Simulation summary

BiS$_3$Sb$_3$Te$_3$ (Pm), 2D sheet, 1-layer
functional: HISS+SOC
computed electronic band gap: 1.2 eV

In$_3$Te$_4$ (R-3m), magnesium dopant on an indium site (site 2 of 2), 1 out of 12
functional: r2SCAN
remark: doubtful
mean density of states in a window of roughly ±0.4 eV centred on E$_F$: 0.203 states/eV per atom

CoFe$_8$ (I4/mmm)
functional: PBEsol
single-crystal elastic constant C13: 160.5 GPa
single-crystal elastic constant C33: 312.0 GPa
single-crystal elastic constant C44: 121.6 GPa
largest atomic spin magnetic moment: 2.405 Bohr magnetons
ν$_H$: 0.293
polycrystalline P-wave velocity: 6.350 km/s

BrCdClFK (Pm)
functional: PBEsol
computed electronic band gap: 3.4 eV

As$_5$Ga$_5$In$_2$P$_2$ (Cm), neutral gallium vacancy (site 5 of 5), 42-atom simulation cell
functional: PBEsol+D3
computed largest E$_g$ near the Fermi energy: 0.411 eV
computed electronic gap between occupied and empty levels: 0.000 eV

Ba$_2$S$_4$Si (Ama2), aluminum dopant on a silicon site, 1 out of 4
functional: MACE-MPA-0 (machine-learned potential)
ΔE$_{sub}$: -0.6 eV

CrRh (100) (Cmmm), 11.4 Å thick film
functional: r2SCAN
remark: doubtful
average nearest-neighbour interatomic distance: 2.353 Å
slab thickness d between the centres of the outermost atoms: 10.68 Å
minimum nearest-neighbour distance: 2.113 Å

Al$_2$S$_2$Se$_2$Zn (P-42m)
functional: MS1
hole conductivity effective mass (directional harmonic mean): 0.814 m₀

zinc-blende HgTe, antimony dopant on a mercury site, x_Sb = 25%
functional: WC+SOC
remark: doubtful
k at 589 nm: 1.545
index of refraction at 193 nm: 1.290

Ta3Nb2Pt (Cmmm)
functional: PBEsol
mean density of states in a window of roughly ±0.4 eV centred on E$_F$: 0.794 states/eV per atom

ordered Rb$_2$KAs$_{0.25}$P$_{0.75}$ (Imm2)
functional: r2SCAN
cell volume per atom: 39 Å^3/atom

ordered Na$_{0.5}$Li$_{0.5}$BeAs (P-3m1)
functional: PBEsol
remark: without LO-TO splitting
highest-frequency Γ mode without LO–TO splitting: 597 cm^-1

Ga$_7$Te$_{10}$ (R32), neutral gallium vacancy (site 3 of 3), 34-atom cell, Ga-rich growth conditions
functional: PBEsol+D3
remark: doubtful: it includes the strain energy of another functional's geometry
formation energy: 1.8 eV

GaAl3N3P (Pm), Cd substituting for Ga, 1 in 4
functional: PBE0
remark: doubtful
computed largest E$_g$ near the Fermi energy: 1.087 eV
total spin moment m$_s$ of the cell: 0.000 Bohr magnetons
largest atomic spin magnetic moment: 0.000 Bohr magnetons

TlSe-type In$_{0.5}$Ga$_{0.5}$Te, nickel dopant on an indium site, 1 out of 8
functional: r2SCAN
total spin moment m$_s$ of the cell: 1 Bohr magnetons

AsFe$_2$Ni (110) (I-4), 12.9 Å thick film
functional: r2SCAN
WF: 4.5 eV